Cu1 Ga2 V1 (P4/mmm), Pd at the Cu position, 1 in 8 by r2SCAN meta-GGA -> substitution energy E_sub -0.54 eV